{"compound": "In-Ga-Zn oxide (amorphous, 1:3:2 metal atomic ratio)", "system": "O atom (bonded to 1 In and 3 Zn; to 1 In and 2 Zn without the defect; 2.73 Å from the defect) at interstitial H (charge -1; as H on metal; nearest metals In at 1.8 Å, Ga at 2.7 Å, Ga at 2.7 Å, Zn at 2.8 Å and Zn at 2.9 Å)", "method": "r2SCAN meta-GGA", "remark": "such values missed their lab check; a learned potential made the glass; usually not the lowest form at this charge", "¹⁷O C_Q [MHz]": -2.59, "ηQ": 0.56}
{"compound": "amorphous InGaZnO4 of low density (5.53 g/cm³)", "system": "O atom (bonded to 2 In, 1 Ga and 1 Zn at 1.84 to 2.32 Å), defect-free, quenched sample 2", "method": "HSE06 on r²SCAN geometries", "remark": "such values missed their lab check; a learned potential made the glass", "¹⁷O C_Q [MHz]": 4.15}
{"compound": "a-Ga-Zn-O (cation ratio Ga:Zn = 5:1)", "system": "O atom (bonded to 2 Ga and 1 Zn; 3.52 Å from the defect) at an O vacancy (charge +2; the missing O was bonded to 2 Ga and 1 Zn; nearest metals Ga at 2.0 Å, Zn at 2.4 Å, Ga at 2.9 Å, Ga at 3.0 Å and Ga at 3.1 Å)", "method": "LAK on r²SCAN geometries", "remark": "such values missed their lab check; a learned potential made the glass; includes a lasting rearrangement of the glass", "¹⁷O C_Q [MHz]": 4.92}
{"compound": "In-Ga-Zn oxide (amorphous, 3:1:1 metal atomic ratio)", "system": "O atom (bonded to 4 In at 2.14 to 2.27 Å), defect-free quenched configuration #2", "method": "r2SCAN meta-GGA", "remark": "such values missed their lab check; a learned potential made the glass", "¹⁷O C_Q [MHz]": 2.94, "ηQ": 0.40}